Calculated properties

## thermal ALD of TiSi2 on Si-terminated C54-TiSi2(111) from Ti(CH3)2Cp2, then SiH4, doses: 10 Pa for 2 s then 100 Pa for 10 s, with 5 s purges
a mean-field microkinetic model on RPBE//rev-vdW-DF2 (worse than guessing on published processes) results
remark: this model missed its lab check; the model has no sink for the precursor's carbon, so any that stays limits growth; saturation is unsure, as dense layers rebuild the surface; no growth of TiSi2; that may be false, as this functional puts deposition too far uphill
net Si growth per cycle at 100 °C: 0.00 atoms/nm²
net Ti growth per cycle at 100 °C: 0.00 atoms/nm²
net Si growth per cycle at 200 °C: 0.00 atoms/nm²
net Ti growth per cycle at 200 °C: 0.00 atoms/nm²
net Si growth per cycle at 300 °C: 0.00 atoms/nm²
net Ti growth per cycle at 300 °C: 0.00 atoms/nm²